clean TiN(100), reaction IMe → C5H7N2* + H* (by C-H scission, with the H going to the surface's N; IMe = 1,3-dimethylimidazol-2-ylidene), cell footprint 1.16 nm², gas pressure set to 10 Pa by transition-state theory on rev-vdW-DF2//r2SCAN+rVV10 (remark: this method missed its lab check on sticking probabilities; with estimated vibrations) -> log10(k/s⁻¹) from the adsorbed state at 250 °C 3.5
bare W(110), reaction [C3H7O]* + Hf(NMe2)4 → NMe2* + [C3H7O]Hf(NMe2)3 (Hf(NMe2)4 = tetrakis(dimethylamido)hafnium) at a full inhibitor layer of isopropanol (bound by iPrOH → C3H7O* + ½ H2; 4.0 per nm²), less one molecule per cell,, 1.48 nm² cell, gas at 10 Pa by transition-state theory on optB88-vdW//r2SCAN+rVV10 (remark: not checked against measurements; from a constrained structure, not a true saddle; with estimated vibrations) -> log10(k/s⁻¹) from the adsorbed state at 250 °C -4.2
AlN(0001), with NH2 on three in four of the top Al atoms and NH3 on the rest, reaction N-H* + MoCp2H2 → N-MoH(C5H5)2* + H2 (MoCp2H2 = bis(cyclopentadienyl)dihydridomolybdenum), 1.00 nm² cell, gas at 10 Pa by transition-state theory on optB88-vdW//r2SCAN+rVV10 (remark: r2SCAN+rVV10 missed its lab check on sticking probabilities; a higher saddle may lie on the way; an upper limit; the polar slab has an unscreened field; with estimated vibrations) -> log10(k/s⁻¹) from the adsorbed state at 250 °C -20.0
methyl-functionalized amorphous SiO2 (model of SiOCH) with 2.8 Si-CH3/nm² and 1.4 OH/nm², reaction O-[C4H12NSi]* + RuCp2 → O-Ru(C5H5)* + [C4H12NSi]C5H5 (RuCp2 = bis(cyclopentadienyl)ruthenium) at a full inhibitor layer of bis(dimethylamino)dimethylsilane (bound by SiMe2(NMe2)2 + H* → SiC4H12N* + C2H7N; 0.7 per nm²), cell footprint 1.45 nm², gas pressure set to 10 Pa by transition-state theory on rev-vdW-DF2//r2SCAN+rVV10 (remark: not checked against measurements; a higher saddle may lie on the way; one patch of a glass that a learned potential made; the slab may have a lower form; with estimated vibrations) -> log10(k/s⁻¹) from the adsorbed state at 250 °C -21.2
clean (110) facet of Mo, reaction Mo(NtBu)2(NMe2)2 → Mo(NtBu)(NMe2)2* + NtBu* (Mo(NtBu)2(NMe2)2 = bis(tert-butylimido)bis(dimethylamido)molybdenum) at a full inhibitor layer of bis(dimethylamino)dimethylsilane (bound by SiMe2(NMe2)2 → SiC6H17N2* + ½ H2; 2.0 per nm²), cell footprint 1.54 nm², gas pressure set to 10 Pa by transition-state theory on rev-vdW-DF2//r2SCAN+rVV10 (remark: not checked against measurements; from a constrained structure, not a true saddle; its electronic state is in doubt; with estimated vibrations) -> log10(k/s⁻¹) from the adsorbed state at 250 °C -51.2
clean (0001) facet of Ru, reaction Ru(dmbd)(CO)3 → C9H9O3Ru* + H* (by C-H scission; Ru(dmbd)(CO)3 = tricarbonyl(2,3-dimethylbutadiene)ruthenium) at a full inhibitor layer of butylphosphonic acid (bound by BuPO3H2 → PC4H10O3* + ½ H2; 5.7 per nm²), less one molecule per cell,, cell footprint 1.57 nm², gas pressure set to 10 Pa by transition-state theory on optB88-vdW//r2SCAN+rVV10 (remark: not checked against measurements; from a constrained structure, not a true saddle; the reference layer relaxed to a lower form; with estimated vibrations) -> log10(k/s⁻¹) from the adsorbed state at 250 °C -26.3
clean (111) facet of Cu, reaction SiH2(NEt2)2 → C8H21N2Si* + H* (by C-H scission; SiH2(NEt2)2 = bis(diethylamino)silane), cell footprint 1.48 nm², gas pressure set to 10 Pa by transition-state theory on rev-vdW-DF2//r2SCAN+rVV10 (remark: this method missed its lab check on sticking probabilities; with estimated vibrations) -> log10(k/s⁻¹) from the adsorbed state at 250 °C 5.3
amorphous Al2O3 with 7.2×10¹⁴ OH/cm², reaction Ru(tmm)(CO)3 → Ru(tmm)(CO)2* + CO (Ru(tmm)(CO)3 = tricarbonyl(trimethylenemethane)ruthenium) at a full inhibitor layer of butylphosphonic acid (bound by BuPO3H2 + OH* → PC4H10O3* + H2O; 5.4 per nm²), cell footprint 1.11 nm², gas pressure set to 10 Pa by transition-state theory on HSE06-D3(BJ)//r2SCAN+rVV10 (remark: not checked against measurements; a structure isn't fully relaxed; a surface atom is drawn up, over an unknown barrier; from a constrained structure, not a true saddle; one patch of a glass that a learned potential made; the reference layer relaxed to a lower form; the slab has a lower form; with estimated vibrations) -> log10(k/s⁻¹) from the adsorbed state at 250 °C -139.2